Calculated properties

hexagonal MgSe<sub>2</sub> (P6<sub>3</sub>/mmc, no. 194) / DFT-r2SCAN (remark: doubtful: it includes the strain energy of another functional's geometry) / energy relative to the Pa-3 phase 635.6 meV atom⁻¹
rhombohedral Ti<sub>2</sub>Si<sub>5</sub>C<sub>5</sub>Sn<sub>2</sub> (R3m, no. 160) / DFT-r2SCAN / calculated band-gap energy 0.00 eV
tetragonal FeRh<sub>2</sub>Al<sub>3</sub> (P4/mmm, no. 123) / DFT-HSE06 / calculated band-gap energy 0.00 eV
rhombohedral Hg<sub>4</sub>ZnSeTe<sub>4</sub> (R3m, no. 160), -0.5% uniaxial strain along [0001] / DFT-PBEsol / E(ε) − E(0) 0.155 meV atom⁻¹ / uniaxial stress (+ tensile, − compressive) -0.290 GPa
monoclinic ScTaS<sub>4</sub> (P2/m, no. 10) / DFT (LDA) / density of states N(E) averaged over approximately E<sub>F</sub> ± 0.2 eV 0.085 states/eV per atom
orthorhombic CaPbTi<sub>2</sub>O<sub>6</sub> (Amm2, no. 38) / DFT-PBEsol / cell volume per atom 11.9 Å³/atom
tetragonal HoLa<sub>2</sub>O<sub>4</sub>Cl (P4/mmm, no. 123) / DFT-HSE06 / net magnetic moment μ 0.50 μB per atom
RuCoCuAl (P4mm) / PBEsol+SOC / density of states N(E) averaged over approximately E<sub>F</sub> ± 0.2 eV 1.176 states/eV per atom / largest atomic spin magnetic moment 1.021 μ_B / magnitude of the largest atomic orbital magnetic moment 0.066 μ_B
tetragonal FePt<sub>6</sub>Cd (P4/mmm, no. 123) / r²SCAN+SOC / density of states N(E) averaged over approximately E<sub>F</sub> ± 0.2 eV 0.694 states/eV per atom / largest atomic spin magnetic moment 3.468 μ_B / magnitude of the largest atomic orbital magnetic moment 0.044 μ_B
Zr2HfS2Se4 (P3m1), +0.75% biaxial strain in the (0001) plane / rev-vdW-DF2 / cell volume per atom 24.4 Å³/atom
rhombohedral AuAg<sub>6</sub> (R-3m, no. 166), at 5 GPa / DFT-r2SCAN / a-axis length 4.563 angstrom / c 19.53 angstrom / density 11.95 g/cm3 / mean nearest-neighbour distance 2.782 angstrom / shortest Ag nearest-neighbour distance 2.779 angstrom / longest Ag–neighbour distance in the first coordination sphere 2.804 angstrom
HfRhGa (P-62m) / DFT-r2SCAN / C<sub>11</sub> 258.4 GPa / C<sub>12</sub> 129.3 GPa / C<sub>13</sub> 166.1 GPa / C<sub>33</sub> 130.6 GPa / C<sub>44</sub> 81.78 GPa